First-principles data

PET-MAD-S 1.6 (machine-learned potential) gives SrTa₂Nb₂O₁₁ (space group Cm) a V/N of 15.5 Å³ per atom.
MACE-MPA-0 (machine-learned potential) gives BaGa₂HfO₆ (space group P4/mmm) a formation energy of -2.32 eV/atom.
DFT (PBEsol) predicts that half-Heusler ScNiSb has a VRH Poisson's ratio of 0.237, an aggregate compressional wave velocity VP of 5.599 km s⁻¹, a vt (polycrystal) of 3.286 km s⁻¹ and an elastic-constant Debye temperature TD of 412.0 K.
GLLB-SC gives IrBiSe (space group P213) (+1.6% uniaxial strain along [111]) a calculated direct gap Eg,dir of 1.211 eV.
DFT (PBEsol) gives Nb₄Zn (space group Fmmm) a density of states N(E) averaged over approximately EF ± 0.2 eV of 0.915 states/eV per atom.
r²SCAN+D3(BJ) predicts that Al₂SeS (space group P3̄m1) has a ρ of 2.951 g/cm^3, an average nearest-neighbor distance of 2.373 angstrom, a lattice parameter a of 3.646 angstrom, a c-axis lattice parameter of 16.13 angstrom and a ⟨d⟩ from the Al site to its 4 NNs of 2.423 angstrom.
HSE06 hybrid DFT predicts that Y₂SnTe₄ (space group P1̄) (P1̄ ordered phase) has a formation energy of -1.25 eV/atom.
DFT (PBEsol) predicts that Ga₂SnGeO₇ (space group Cm) (keeping the In₂SnGeO₇ lattice) has a calculated E_gap of 0.95 eV.
DFT (PBEsol) predicts that Cs₂CaMgAg₂S₄ (space group C222) has a V/N of 28.2 Å³ per atom.
HSE06 hybrid DFT gives CsCl-type LaSb (space group Pm-3m) a density of states N(E) averaged over approximately EF ± 0.2 eV of 0.413 states/eV per atom and an average electron speed at the Fermi level of 4.887 10⁵ m/s.
DFT (PBEsol) gives Bi₂Se₃O₁₀ (space group C2/c) (remark: doubtful) an orientationally averaged effective hole mass (harmonic average) of 3.029 mₑ.
WC gives AuAg (space group P4/nmm) (remark: doubtful: it includes the strain energy of another functional's geometry) an energy relative to the P21/m phase of 41.20 meV/atom.